Computed values

r²SCAN predicts that an O atom (bonded to 3 Ga; 2.99 Å from the defect) at interstitial H (charge -1; as H on metal; nearest metals Zn at 1.6 Å, Ga at 2.0 Å, Zn at 3.0 Å, Zn at 3.1 Å and In at 3.2 Å) in low-density a-InGaZnO4 (ρ = 5.53 g/cm³) (remark: not checked against measurements; a learned potential made the glass; usually not the lowest form at this charge; without the cell's charged background, about 0.2 eV higher per unit of positive charge; with the core hole its sign may differ) has an O 1s binding energy shift in the initial-state approximation, relative to the O mean in the pristine film of -0.04 eV and an initial-state chemical shift of the O 1s XPS binding energy from the same atom's defect-free value of -0.19 eV.